Simulation summary

a-InZnO (In:Zn = 1:5), In atom (bonded to 6 O; to 5 O without the defect; 3.92 Å from the defect) at interstitial H (charge -1; as H on metal; nearest metals Zn at 1.6 Å, Zn at 1.7 Å, Zn at 2.4 Å, Zn at 2.5 Å and In at 3.1 Å) / HSE06 on r2SCAN geometries (remark: such values missed their lab check, which had only other elements; a learned potential made the glass; usually not the lowest form at this charge) / ¹¹⁵In quadrupolar coupling constant C_Q -126 MHz